DFT results

H interstitial in amorphous In-Ga-O (In:Ga = 3:1), model 6 (180 atoms/cell) by r2SCAN + transition-state theory (remark: a learned potential made the glass; not checked against measurements) → ratio of proton to deuteron diffusivity at 100 °C 1.6, ratio of proton to deuteron diffusivity at 200 °C 1.5, ratio of proton to deuteron diffusivity at 300 °C 1.4, ratio of proton to deuteron diffusivity at 400 °C 1.4
interstitial H in amorphous In-Ga oxide (In:Ga = 2:1), 180-atom sample no. 7 by r2SCAN + transition-state theory (remark: a learned potential made the glass; not checked against measurements) → ratio of proton to deuteron diffusivity at 100 °C 1.6, ratio of proton to deuteron diffusivity at 200 °C 1.6, ratio of proton to deuteron diffusivity at 300 °C 1.6, ratio of proton to deuteron diffusivity at 400 °C 1.6
H at an interstitial site in amorphous In-Ga-Zn oxide (In:Ga:Zn = 2:2:1 at. ratio), model 1 (168 atoms/cell) by r2SCAN + transition-state theory (remark: a learned potential made the glass; not checked against measurements) → ratio of proton to deuteron diffusivity at 100 °C 1.8, ratio of proton to deuteron diffusivity at 200 °C 1.8, ratio of proton to deuteron diffusivity at 300 °C 1.8, ratio of proton to deuteron diffusivity at 400 °C 1.7
H at an interstitial site in amorphous In-Ga-Zn oxide (In:Ga:Zn = 3:1:2 at. ratio), model 6 (168 atoms/cell) by r2SCAN + transition-state theory (remark: a learned potential made the glass; not checked against measurements) → ratio of proton to deuteron diffusivity at 100 °C 1.2, ratio of proton to deuteron diffusivity at 200 °C 1.2, ratio of proton to deuteron diffusivity at 300 °C 1.2, ratio of proton to deuteron diffusivity at 400 °C 1.2
interstitial H in amorphous In-Ga-Zn oxide (In:Ga:Zn = 2:3:1), 174-atom sample no. 3 by r2SCAN + transition-state theory (remark: a learned potential made the glass; not checked against measurements) → ratio of proton to deuteron diffusivity at 100 °C 4.1, ratio of proton to deuteron diffusivity at 200 °C 2.7, ratio of proton to deuteron diffusivity at 300 °C 2.1, ratio of proton to deuteron diffusivity at 400 °C 1.9